Simulation summary

Interstitial Cu in monoclinic HfO2 (P21/c) (charge +2, spin 1/2, about Ci symmetry, nucleus: Cu with 4 O at 1.90 to 1.91 Å and 2 Hf at 2.55 Å, part of the defect and with the most spin) was studied in DD-PBE0 on HSE06 geometries (remark: not checked against measurements), where its C_Q(⁶³Cu) equals 15.5 MHz.

Within PBEsol on HSE06 geometries, a pair made of substitutional B on the Si site and a Cu interstitial in alpha-quartz silica (charge -1, spin 1/2, about C2 symmetry, nucleus: Cu with 2 O at 2.07 Å and 1 Si at 2.34 Å, part of the defect and with the most spin) (remark: not checked against measurements; this charge is never the stable one) is found to have a C_Q(⁶³Cu) of -24.8 MHz.